[r²SCAN] NiSn in C2/m, (31-2) slab, non-spin-polarized: surface energy = 1.15 J/m²
[r²SCAN] TlAgO2 in R-3m, (11-20) surface: surface energy = 0.62 J/m²
[r²SCAN] Tc3W2 in P42/mnm, (001) slab: surface energy = 3.08 J/m²
[r²SCAN] OSi3Ti5 in P63/mcm, (11-21) slab: surface energy = 2.21 J/m²
[r2SCAN+rVV10] CaMgS2 in P3m1, (01-11) slab (remark: may be polar): surface energy = 0.80 J/m²
[r²SCAN] Ba3Pd2 in R-3, (02-21) slab: surface energy = 0.45 J/m²
[r²SCAN] Al3Lu2Os in R-3m, (21-31) slab: surface energy = 1.64 J/m²
[r²SCAN] BaLaMgO6Sb in Pc, (111) slab (remark: may be polar): surface energy = 1.54 J/m²
[r²SCAN] dimanganese phosphide in Pnma, (101) slab: surface energy = 1.68 J/m²
[r2SCAN+D4] AgBi4Te3 in R-3m, (0001) slab: surface energy = 0.24 J/m²
[r2SCAN+rVV10] Cu2HgSiTe3Se in Cm, (11-1) surface: surface energy = 0.49 J/m²
[r2SCAN+rVV10] RbYTe4 in P4/nbm, (001) surface: surface energy = 0.37 J/m²
[r2SCAN+rVV10] Cd6GeHg3Li2Se8Te4 in P222, (102) slab: surface energy = 0.49 J/m²
[r²SCAN] Ag3PbZn4In(AsO4)6 in C2, (110) surface (remark: may be polar): surface energy = 0.66 J/m²
[r2SCAN+rVV10] Sc5Te8 in C2/m, (11-1) slab: surface energy = 0.48 J/m²
[r2SCAN+rVV10] Mg3Se2Te in Cc, (101) slab: surface energy = 0.56 J/m²
[r2SCAN+rVV10] NiTe3 in C2/m, (001) surface, no spin: surface energy = 0.29 J/m²
[r²SCAN] GeRu2Si in P21, (001) slab (remark: may be polar): surface energy = 2.00 J/m²
[r²SCAN] AsOsP in Pmn21, (011) slab (remark: may be polar): surface energy = 1.86 J/m²
[r²SCAN] Al2Co2Ge in P-3m1, (01-11) slab, non-spin-polarized: surface energy = 1.71 J/m²
[r²SCAN] Bi2O2(SO4) in C2/c, (10-1) surface: surface energy = 0.43 J/m²
[r²SCAN] CaGa6Ni4 in P-6m2, (21-30) slab, non-spin-polarized: surface energy = 1.26 J/m²
[r2SCAN+rVV10] AgLaSb2 in P4/nmm, (112) slab: surface energy = 0.94 J/m²
[r²SCAN] Y2Zn in Pnma, (110) slab: surface energy = 1.29 J/m²
[r²SCAN] Ac3Cu4Ge4 in Immm, (114) slab: surface energy = 0.98 J/m²
[r²SCAN] LiPb3SiSe4Cl3 in P63, (12-30) surface (remark: perhaps lowered by a distortion): surface energy = 0.28 J/m²
[r²SCAN] NbRe4V3 in I4/mmm, (100) slab: surface energy = 3.33 J/m²
[r2SCAN+rVV10] L21 Fe2GaTa, (331) slab, non-spin-polarized: surface energy = 3.63 J/m²
[GGA-PBEsol] Ac3Mg3Ni2Zn in P-62m, (11-20) slab, non-spin-polarized: surface energy = 0.89 J/m²
[r²SCAN] diiron trioxide in Cmc21, (101) slab (remark: may be polar): surface energy = 0.98 J/m² [experimental value: Fe2O3 (haematite, R-3c): mean surface energy = 1.357 J/m² (surface free energy in vacuo)]
[r²SCAN] Ag3Cl6Tm in R-3, (10-14) slab: surface energy = 0.17 J/m²
[r²SCAN] Ca3PN in Pnma, (100) surface: surface energy = 0.88 J/m²